At the HSE06 hybrid DFT level, Li on Ga's site next to Li on Ga's site in beta-Ga2O3 in C2/m (charge -1, spin 1/2, on the Ga site with 4 O at a mean 1.84 Å and the Ga site with 4 O at a mean 1.84 Å, about C2 symmetry, nucleus: Ga with 6 O at 1.92 to 2.11 Å, 4.46 Å from the atom with the most spin, mean of 2 alike) shows an e²qQ/h for ⁶⁹Ga of 13.4 MHz, an electric field gradient asymmetry parameter of 0.52 and a spin-up minus spin-down electron count in the atom's Voronoi cell of 0.000 electrons.

According to PBEsol on r²SCAN+rVV10 geometries, a Pca2_1 HfO2 (111) slab in vacuum (5 cation layers) (bulk polarization along c, N in place of O on the positive termination and H⁺ bound to the negative one, 1 of each per 45 Å² cell) (remark: not checked against measurements) has an energy of reaction of NH3 with the clean slab to give surface charges and H2O, per charge pair (negative if downhill) of 0.273 eV.

According to HSE06 hybrid DFT, a complex of yttrium at the hafnium position and yttrium at the hafnium position in zircon-type HfSiO4 (charge 0, spin 1, about C2h symmetry, nucleus: O with 1 Si at 1.61 Å, 1 Y at 2.20 Å and 1 Hf at 2.23 Å, 2.91 Å from the atom with the most spin, mean of 4 alike) has a ¹⁷O A_iso of -2.87 MHz, an anisotropic part b of the ¹⁷O hyperfine interaction (A∥ = a_iso + 2b) of -3.04 MHz, a spin-up minus spin-down electron count in the atom's Voronoi cell of 0.035 electrons, a Ns↑ − Ns↓ in the atom's PAW sphere of 0.001 electrons and a p-projected spin magnetization within the atom's PAW sphere of 0.033 electrons.

According to HSE06 ΔSCF on r²SCAN+rVV10 geometries, an Al atom (bonded to 2 C and Cl, and to O of the surface) of intact adsorbed [AlMe2Cl]2 on (101) surface of α-cristobalite SiO2 with a single-silanol density of 4.9 nm⁻² (surface coverage 0.61 nm⁻²) (remark: its lab check passed, but had no case like this; partly dissociated, with a bond stretched by over 18%; its calibration, in a metal, may not carry over) has a BE(Al 2p3/2) relative to E_vac of the surface prior to adsorption (single-line experimental calibration) of 79.43 eV.

At the r²SCAN on r²SCAN+rVV10 geometries level, free-standing α-Al2O3 in the corundum structure (R-3c, (0001) slab, thickness = 7 cation layers) (indexed with a 4.8 × 4.8 × 13.0 Å unit cell, 2×2 lateral cell, unpassivated faces, 2 Mg at Al sites plus 1 vacant O site per 78 Å² cell, dopants in the outermost cation layer) (remark: not checked against measurements) shows a solution energy (taking up rock-salt MgO and giving off corundum) of 1.094 eV per Mg and a doping-induced change in the vacuum level difference (dopant-side surface minus opposite surface) of -1.19 eV.

According to rev-vdW-DF2, a lone gallium adatom on otherwise adsorbate-free β-Mo2N(001) (remark: the same calculation in r2SCAN+rVV10 missed its lab check on barriers) has a lowest hopping diffusion barrier of 0.761 eV.

According to DD-RSH-CAM, Nb on Si's site in Si2CN4 in Aea2 (remark: less sure for a partly filled d or f shell; this method missed its lab check) has a (+1/0) charge transition level above the VBM of 3.40 eV, a donor ionization energy (+1/0) of 4.06 eV, an acceptor ionization energy (0/-1) of 4.83 eV and a (0/-1) charge transition level below the CBM of 2.63 eV.

According to RPBE//rev-vdW-DF2, hydrogen transfer from cyclo[CCHCHCHCHCH]* to the mixed Si–Ti-terminated C54-TiSi2(131) surface (axes a < b < c), giving cyclo[CCCHCHCHCH]* + H* (remark: not checked against measurements) has a ΔEr (each adsorbed species calculated separately) of 0.31 eV.

According to ωB97M-V//r²SCAN+rVV10, the reaction N2H4(g) → NH2* + NH2* (dissociative adsorption; NH2 goes to the Ga atom and NH2 to the N atom) at two top atoms that face each other across a trough (bare Ga and bare N) on adsorbate-free GaN(10-10) (surface supercell of 1.32 nm²) (remark: r2SCAN+rVV10 missed its lab check on barriers) has a transition-state energy relative to the adsorbed state of 2.97 eV, an energy of the transition state above the separated reactants of 0.86 eV and an activation energy of the reverse reaction of 2.50 eV.

According to r2SCAN meta-GGA, Sn at the Σ13 (31-40)[0001] symmetric tilt grain boundary in hcp Ru (one solute atom per 0.83 nm²) (remark: this method missed its lab check) has an energy change on moving the solute from a substitutional site in bulk Ru to the most stable segregation site of -1.17 eV.

According to PBEsol + defect scattering theory, N at a vacancy of Al near Al on Hf's site in AlHf in Cmcm, orthorhombic (remark: not checked against measurements; another form has nearly the same energy) has an average residual resistivity per at.% over crystal directions, dilute limit of 57.5 μΩ cm per at.%.

At the HSE06 ΔSCF on r²SCAN geometries level, a Ga atom (neighbours O at 1.89, 1.91, 1.92, 1.99 and 2.10 Å; nearest metal Zn at 2.73 Å; 3.94 Å from the defect) at an O vacancy (charge +2; the missing O was bonded to 2 Ga and 1 Zn; nearest metals Ga at 1.9 Å, Ga at 2.0 Å, Zn at 2.0 Å, Zn at 3.2 Å and Ga at 3.3 Å) in a-Ga-Zn-O (cation ratio Ga:Zn = 2:1) (remark: not checked against measurements; a learned potential made the glass; includes a lasting rearrangement of the glass; without the cell's charged background, about 0.2 eV higher per unit of positive charge) shows a Ga 2p binding energy relative to the average for gallium in the defect-free film of 0.19 eV.